First-principles data

Within harmonic transition-state theory on optB88-vdW//rev-vdW-DF2, SiCl<sub>4</sub>* → SiCl<sub>3</sub>* + Cl* on Si-terminated tetragonal MoSi<sub>2</sub>(112) with 16.9 preadsorbed Si atoms/nm² (slab cell with a surface area of 1.24 nm²) (remark: the same calculation in rev-vdW-DF2 missed its lab check on clean surfaces' barriers; the surface itself rearranges; the layer rearranges into a lower form than its reference; the layer has a lower arrangement that the search missed; counts from the reactant's rearranged layer; DFT didn't follow the whole path; may be too fast, as any rise to the separated fragments isn't counted) is found to have a log10 of the rate constant of the forward reaction in s⁻¹ at 200 °C of 7.8, a log10 of the rate constant of the forward reaction in s⁻¹ at 300 °C of 8.6 and a log10 of the rate constant of the forward reaction in s⁻¹ at 400 °C of 9.1.
SiCl<sub>4</sub>* → SiCl<sub>3</sub>* + Cl* on the Si-terminated tetragonal WSi<sub>2</sub>(112) surface with 4.8 CH<sub>3</sub>/nm² preadsorbed (slab cell with a surface area of 1.24 nm²) was studied in harmonic transition-state theory on optB88-vdW//rev-vdW-DF2 (remark: the same calculation in rev-vdW-DF2 missed its lab check on clean surfaces' barriers; only an estimate, as no saddle converged; may be too fast, as any rise to the separated fragments isn't counted), where its log10 of the rate constant of the forward reaction in s⁻¹ at 200 °C equals -3.4, its log10 of the rate constant of the forward reaction in s⁻¹ at 300 °C equals -0.5, its log10 of the rate constant of the forward reaction in s⁻¹ at 400 °C equals 1.5 and its log10(reaction probability per collision from the gas) at 300 °C, site blocking by the layer ignored equals -13.5.
the reaction CH3OH* → CH3* + OH* on Ru(0001) precovered with 5.9 CH3 per nm² (slab cell with a surface area of 1.02 nm²) was studied in harmonic transition-state theory on RPBE//rev-vdW-DF2 (remark: the reactant is unbound in this method, so this means little), where its log10 of the rate constant of the forward reaction in s⁻¹ at 200 °C equals -0.3, its log10 of the rate constant of the forward reaction in s⁻¹ at 300 °C equals 2.2 and its log10 of the rate constant of the forward reaction in s⁻¹ at 400 °C equals 4.0.
Within harmonic transition-state theory on r2SCAN+rVV10//rev-vdW-DF2, the reaction Ni(CH2CHCH2)(Cp)* + H* → Ni(Cp)* + CH3CHCH2* on Ni-terminated δ-Ni2Si(100) (axes b < a < c) (remark: the same calculation in rev-vdW-DF2 missed its lab check on barriers; an adsorbate's ring lies on the surface, and has nearly left its metal; only an estimate, as no saddle converged) is found to have a log10 of the forward rate constant in s⁻¹ at 200 °C, per site at unit coverages of 4.5, a log10 of the forward rate constant in s⁻¹ at 300 °C, per site at unit coverages of 6.0 and a log10 of the forward rate constant in s⁻¹ at 400 °C, per site at unit coverages of 7.1.